| crystal | symmetry | system | method | result |
|---|---|---|---|---|
| ordered Ta₀.₅Nb₀.₅WS₄ | Cmmm, No. 65 | [001]–[100] shear strain: +3% | LDA | N(E) within ~0.4 eV of EF 0.439 states/eV per atom; strain energy Es 3.865 meV/atom; σ_shear 2.187 GPa |
| ordered Zr₀.₁₂₅Ti₀.₈₇₅N | P2/m, No. 10 | uniaxial strain ∥ [001]: +3.6%, transverse dimensions constant | AM05 | N(E) within ~0.4 eV of EF 0.410 states/eV per atom |